DFT results

trigonal Hf3SnO8 (P3m1, No. 156), -2% biaxial strain in the (10-10) plane by MACE-MPA-0+D3(BJ) (machine-learned potential) -> mean atomic volume 28.8 Å^3/atom
α-quartz germanium oxide (P3221, No. 154) by PBE0 -> calculated E_gap 6.12 eV [measured: band gap 6.6 eV (hexagonal, quartz type)]
1T-titanium ditelluride (P-3m1, No. 164), on the lattice of ZrTe2 by DFT (LDA) -> density of electronic states g(E) within roughly 0.2 eV on either side of the Fermi level 0.492 states/eV per atom, average band velocity magnitude at E_F 3.748 10⁵ m/s
trigonal Pb5SiC2 (P3m1, No. 156), +1.5% biaxial strain in the (0001) plane, other dimensions held by DFT (PBEsol) -> density of electronic states g(E) within roughly 0.2 eV on either side of the Fermi level 0.467 states/eV per atom, elastic strain energy 4.919 meV/atom, average in-plane stress (tensile positive) 2.308 GPa